First-principles data

Formula	Symmetry	Case	Method	Remark	Result
second transition state in the aqueous cleavage of the Si-F bond of Si(OH)F2-F by water (helped by HF)	-	3 further explicit waters, etchant at 1 mol/L, associative path; at this point: H transfer	B3LYP-D4/C-PCM	-	distance between the central Si and the leaving F 1.685 Å; imaginary-mode frequency νi (magnitude) 380 cm⁻¹
beta-gallium(III) oxide	C2/m, #12	N_O defect, threefold-coordinated O site with two tetrahedral Ga neighbors, -1 charge state, free-carrier scattering neglected, defect concentration 1×10²⁰ cm⁻³	r2SCAN + T-matrix and Boltzmann transport	this method missed its lab check on dopants that give free carriers; the defect's scattering is probably a little low; the longest shear waves are probably too slow	mean phonon-defect scattering rate τ⁻¹ at a frequency of 1 THz 0.038 ns⁻¹
Si0.5Ge0.5(100), with OH on each dimer's Si and H on its Ge, on alternate sides of the row, after replacing 0.8 OH per nm² by Cl	-	removal of one surface atom as GeCl(g), 1.23 nm² slab cell	rev-vdW-DF2//r2SCAN+rVV10	not checked against measurements; an upper bound; one random arrangement of the alloy	removal energy at the easiest site found, with any ligands taken from the surface 4.84 eV
In-Ga-Zn oxide (amorphous, 1:1:4 metal atomic ratio)	-	O atom (bonded to 1 Ga and 3 Zn; 3.12 Å from the defect) at an O vacancy holding one H (charge -1; as H on metal; the missing O was bonded to 1 In, 1 Ga and 1 Zn; nearest metals Ga at 2.0 Å, In at 2.1 Å, Zn at 2.4 Å, In at 3.2 Å and Zn at 3.5 Å)	DFT-r2SCAN	not checked against measurements; a learned potential made the glass; it may ionize in a larger cell; metals trap two of the electrons, and in HSE06 such forms are almost never as stable as charge +1; without the cell's charged background, about 0.2 eV higher per unit of positive charge; with the core hole its sign may differ	initial-state chemical shift of the O 1s binding energy from its mean in the defect-free film 0.87 eV; initial-state contribution to the O 1s binding energy shift, referenced to the same atom with no defect present 0.23 eV
amorphous In-Zn-O with In:Zn = 1:1	-	O atom (bonded to 2 In and 2 Zn at 1.94 to 2.18 Å) (the lower in coupling of 2 such), pristine, quenched model 2	r2SCAN with semicore states	such values missed their lab check; a learned potential made the glass	NQCC C_Q for ¹⁷O -4.05 MHz
gas-phase reaction RuCp2 + Si(NH2)4 → Ru(NHSi(NH2)3)Cp + CpH	-	second reactant: a molecular model of an amino group; surface modeled: silicon nitride	transition-state theory with Eckart tunneling on PBE0-D3(BJ)//ωB97X-D3(BJ)	not checked against measurements; another of the model's groups binds in the highest saddle, which may lie too low	log₁₀ of the second-order rate constant (cm³ molecule⁻¹ s⁻¹) in the infinite-pressure limit at 100 °C -39.9; log₁₀ of the second-order rate constant (cm³ molecule⁻¹ s⁻¹) in the infinite-pressure limit at 200 °C -34.6; log₁₀ of the second-order rate constant (cm³ molecule⁻¹ s⁻¹) in the infinite-pressure limit at 300 °C -31.1; log₁₀ of the second-order rate constant (cm³ molecule⁻¹ s⁻¹) in the infinite-pressure limit at 400 °C -28.6
borophosphosilicate glass (Si28B6P4O75, B:P:Si = 3:2:14)	-	reaction B-O + NH3 → B-NH2 + H-O of one molecule with one B-O bond, minimum from a search over such bonds	r2SCAN+rVV10	barely checked against measurements; the glass is a bond-switching model; probably about 0.2 eV too low, to judge by coupled cluster on molecules	E(TS) − E(free molecule) − E(empty glass) 0.05 eV
HfO2	Pca21	interstitial Ag	DFT-HSE06	a lower state may be missing; the carriers may be the host's own; less sure for a partly filled d or f shell; the host's gap may be too narrow; this method missed its lab check	trap level Et − Ev (2+/3+) 0.73 eV; trap depth Ec − Et (2+/3+) 5.34 eV; trap level Et − Ev (1+/2+) 1.24 eV; trap depth Ec − Et (1+/2+) 4.83 eV; trap level Et − Ev (1-/1+) 4.52 eV; trap depth Ec − Et (1-/1+) 1.55 eV
reaction Ir(C2H4)(Cp)* → Ir(Cp)* + C2H4* on Ir(211)	-	-	harmonic transition-state theory on rev-vdW-DF2	this method missed its lab check on barriers	log10 of the forward rate constant in s⁻¹ at 200 °C 11.1; log10 of the forward rate constant in s⁻¹ at 300 °C 11.5; log10 of the forward rate constant in s⁻¹ at 400 °C 11.9; log10 of the reverse rate coefficient in s⁻¹ per surface site at 300 °C, for unit coverages of the reacting species 2.4
sinoite (disilicon dinitride oxide)	-	F_O–V_N, charge +1, spin 1/2, about C1 symmetry, nucleus: F with 1 Si at 1.66 Å, part of the defect, 3.23 Å from the atom with the most spin	DFT-HSE06	this charge is never the stable one; in a test radical the isotropic part was over 25% off the all-electron value	¹⁹F isotropic hyperfine interaction A_iso 120 MHz; anisotropic ¹⁹F hyperfine constant b (A∥ = a + 2b) 16.5 MHz
substitutional O on the Se sublattice next to an adjacent V_Se in the same Se sublayer of unsupported monolayer 2H-WSe2	-	-	DFT-HSE06	such sites, shapes and spins missed their lab check	overall spin moment when the charge is 0 0.0 μ_B; dNN(O–W), q = 0 2.03 Å; O Bader charge, charge state 0 -1.17 e; overall spin moment when the charge is -1 1 μ_B; dNN(O–W), q = -1 2.03 Å; O Bader charge, charge state -1 -1.17 e
gas-phase dissociative ionization e⁻ + AsH(iPr) → As(iPr) + H⁺ + 2 e⁻	-	-	B2GP-PLYP-D3(BJ)//ωB97X-D3(BJ)	not checked against measurements	reaction threshold energy from thermochemistry at 0 K 16.41 eV
gaseous SiH3Cl	-	10 Pa in 100 Pa of N2	unimolecular rate theory on PBE0-D3(BJ)	the same calculation in ωB97M-V missed its lab check on main-group rates	log10(total rate constant/s⁻¹) for single-step unimolecular thermal decomposition at 100 °C -22.2; log10(total rate constant/s⁻¹) for single-step unimolecular thermal decomposition at 200 °C -14.9; log10(total rate constant/s⁻¹) for single-step unimolecular thermal decomposition at 300 °C -10.2; log10(total rate constant/s⁻¹) for single-step unimolecular thermal decomposition at 400 °C -6.9; onset temperature of one-step unimolecular decomposition, criterion k_tot = 0.01 s⁻¹ 650 °C
dissociative attachment process e + InF(OH) → F⁻ + In(OH) in the gas phase	-	-	PBE0-D3(BJ)//ωB97X-D3(BJ)	not checked against measurements	reaction threshold energy from thermochemistry at 0 K -0.39 eV
reaction 1.321 TaSi2(s) + TaI5(g) → 0.4643 Ta5Si3(s) + 5/4 SiI4(g)	-	-	r2SCAN+rVV10//rev-vdW-DF2	this method missed its lab check, putting depositions too far uphill	electronic reaction energy ΔEr -0.28 eV; ΔG at 200 °C with each gas at 1 bar -0.45 eV; ΔG at 300 °C with each gas at 1 bar -0.48 eV; ΔG at 400 °C with each gas at 1 bar -0.52 eV
gaseous Al(N(CH3)2)2(acac)	-	10 Pa in 100 Pa of N2, acac: acetylacetonate	unimolecular rate theory on CCSD(T)//PBE0-D3(BJ)	the same calculation in ωB97M-V missed its lab check on main-group rates	log10(total rate constant/s⁻¹) for single-step unimolecular thermal decomposition at 100 °C -5.5; log10(total rate constant/s⁻¹) for single-step unimolecular thermal decomposition at 200 °C -1.7; log10(total rate constant/s⁻¹) for single-step unimolecular thermal decomposition at 300 °C 0.8; log10(total rate constant/s⁻¹) for single-step unimolecular thermal decomposition at 400 °C 2.6; onset temperature of one-step unimolecular decomposition, criterion k_tot = 0.01 s⁻¹ 190 °C